DFT results

monoclinic Sc₁₂C₅N (#12) was studied in r²SCAN, where its density equals 3.23 g/cm³, its energy above competing phases equals 14 meV/atom, its cohesive energy equals 5.78 eV/atom and its states at Fermi level equals 0.41 per eV per atom.

rhombohedral Zn₁₅Mg₂Ce₂ (#166) was studied in r²SCAN, where its density equals 6.89 g/cm³, its energy above competing phases equals 2 meV/atom, its cohesive energy equals 2.03 eV/atom and its states at Fermi level equals 0.29 per eV per atom.

Within r²SCAN, Cu16Fe8IrSi7Se32 (C2) is found to have a density of 5.40 g/cm³, an energy above competing phases of 66 meV/atom, a cohesive energy of 3.78 eV/atom and a states at Fermi level of 0.00 per eV per atom.

Within r²SCAN, orthorhombic chromium(III) phosphide (#62) is found to have a density of 4.94 g/cm³, a cohesive energy of 4.01 eV/atom and a states at Fermi level of 0.209 per eV per atom. In the lab, it shows a density of 5.49 g/cm³ (X-ray).

monoclinic GaCa₂GeN (#11) was studied in r²SCAN, where its density equals 3.90 g/cm³, its energy above competing phases equals -25 meV/atom and its cohesive energy equals 3.99 eV/atom.

rhombohedral InCdAsS (#160) was studied in r2SCAN+rVV10, where its density equals 5.20 g/cm³, its energy above competing phases equals 20 meV/atom and its cohesive energy equals 3.07 eV/atom.

tetragonal ZnCa₂Ba₂ (#139) was studied in r2SCAN+rVV10, where its density equals 3.26 g/cm³, its energy above competing phases equals 24 meV/atom, its cohesive energy equals 2.19 eV/atom and its states at Fermi level equals 0.83 per eV per atom.

orthorhombic BeGeN₂ (#29) was studied in r²SCAN, where its density equals 4.90 g/cm³, its energy above competing phases equals 107 meV/atom and its cohesive energy equals 4.97 eV/atom.

Ti4C3 (C2/m) was studied in GGA-PBEsol, where its density equals 4.80 g/cm³, its energy above competing phases equals 94 meV/atom and its states at Fermi level equals 0.37 per eV per atom.

Within rev-vdW-DF2, monoclinic CuBiO₂ (#11) is found to have a density of 7.71 g/cm³ and an energy above competing phases of 15 meV/atom.

tetragonal BiTl₃Te₂ (#139) was studied in r2SCAN+rVV10, where its density equals 9.38 g/cm³, its energy above competing phases equals 219 meV/atom, its cohesive energy equals 2.54 eV/atom and its states at Fermi level equals 0.41 per eV per atom.

Within r2SCAN+rVV10, zinc-blende mercury(II) selenide is found to have a density of 8.00 g/cm³, a cohesive energy of 1.93 eV/atom and a states at Fermi level of 0.008 per eV per atom. Experiment gives HgSe (F-43m) a density of 8.25 g/cm³ (300 K) and a cohesive energy of 80 kcal/mol.

Mn2GaAl (Pmmm) was studied in r²SCAN, where its density equals 6.13 g/cm³, its energy above competing phases equals -2 meV/atom, its cohesive energy equals 3.51 eV/atom and its states at Fermi level equals 0.33 per eV per atom.

CrPd6Te2 (I4mm) was studied in r²SCAN, where its density equals 9.51 g/cm³, its energy above competing phases equals 25 meV/atom, its cohesive energy equals 3.89 eV/atom and its states at Fermi level equals 0.77 per eV per atom.

TiNb5C4 (C2/m) was studied in r²SCAN, where its density equals 7.14 g/cm³, its energy above competing phases equals 44 meV/atom, its cohesive energy equals 7.39 eV/atom and its states at Fermi level equals 0.43 per eV per atom.

Within r²SCAN, triclinic GaZn₃AgS₅ (#1) is found to have a density of 4.36 g/cm³, an energy above competing phases of 13 meV/atom and a cohesive energy of 3.32 eV/atom.